DFT results

Q: What does HSE06 give for tetragonal Mo₃WTa₂N₄(110) (No. 99) (8.5 Å thin film) (remark: doubtful: it includes the strain energy of another functional's geometry)?
A: The surface energy is 2.30 J/m².